First-principles data

RbK2SbF6 (R3) was studied in r2SCAN meta-GGA, where its hole effective mass in the ab plane equals 19 mₑ and its c-axis hole effective mass equals 9.6 mₑ.
SrGaSn$_2$ (No. 15) was studied in r2SCAN meta-GGA, where its unsigned quadrupole coupling constant (QCC) of Ga equals 21.4 MHz, its highest pure quadrupole resonance frequency of gallium equals 11.3 MHz, its EFG tensor eigenvalue V$_{zz}$ for Sn equals 8.24 ×10²¹ V/m² and its η$_Q$(Sn) equals 0.85.
Within r2SCAN meta-GGA, CuAlTeS (No. 9) is found to have an unsigned quadrupole coupling constant (QCC) of Al of 1.88 MHz, a highest pure quadrupole resonance frequency of aluminum of 0.559 MHz, an EFG tensor eigenvalue V$_{zz}$ for Te of -19.7 ×10²¹ V/m², a η$_Q$(Te) of 0.61, an EFG tensor eigenvalue V$_{zz}$ for S of 4.33 ×10²¹ V/m² and a η$_Q$(S) of 0.74.
Within r2SCAN meta-GGA, PdTiF$_6$ (No. 148) is found to have a volume per atom of 13.5 Å3/atom.
MgNi4Zn5 (P4/mmm) was studied in r2SCAN meta-GGA, where its average Bader volume per Mg atom equals 6.2 Å^3, its average Bader volume per Ni atom equals 12.3 Å^3 and its average Bader volume per Zn atom equals 14.1 Å^3.
Within r2SCAN meta-GGA, Li$_2$AcNpF$_8$ (No. 82) is found to have a conduction-band density-of-states effective mass of 41 mₑ, an effective density of states for electrons at T = 300 K of 6.6e+21 cm⁻³, a spacing of the two lowest conduction bands in the spin channel of the CBM of 0.03 eV, a valence-band density-of-states effective mass of 38 mₑ, an effective density of states for holes at T = 300 K of 5.8e+21 cm⁻³ and a separation of the two highest valence bands in the VBM spin channel of 0.05 eV.
Sc$_2$MnSn$_2$ (No. 12) was studied in r2SCAN meta-GGA, where its mean net atomic charge of Sc from Bader analysis equals 1.46 e, its mean net atomic charge of Mn from Bader analysis equals -0.08 e and its mean net atomic charge of Sn from Bader analysis equals -1.42 e.
Within HSE06 hybrid DFT, Ba$_2$ZnPaO$_6$ (No. 225) is found to have a calculated single-spin-channel band gap of 5.15 eV.
Na$_3$Mg$_2$SbS$_6$ (No. 12) was studied in r2SCAN meta-GGA, where its B/G ratio equals 1.46, its longitudinal acoustic velocity equals 5.65 km s⁻¹, its transverse sound velocity equals 3.38 km s⁻¹, its average speed of sound equals 3.74 km s⁻¹, its θ$_D$ equals 409 K and its theoretical minimum κ$_L$ equals 0.93 W m⁻¹ K⁻¹.
Y$_5$SnSe$_5$ (No. 12) was studied in r2SCAN+rVV10, where its real part of the dielectric constant at a wavelength of 633 nm equals 5.1 and its imaginary part of the dielectric function at 633 nm equals 6.2.
Within r2SCAN meta-GGA, LaPt$_2$P$_2$ (No. 139) is found to have an unscreened Drude ħω_p of 3.04 eV, a lowest bare plasma energy over all polarisations of 2.23 eV, a first (lowest) plasmon energy of 16.66 eV, a solar absorptance α$_s$ (opaque) of 51 %, a visible light transmittance of a 10 nm film of 27 % and a hyperbolic bandwidth of 0.00 eV.
Within r2SCAN meta-GGA, Ca2Ir3As4 (Fmmm) is found to have a calculated band gap of 0.00 eV.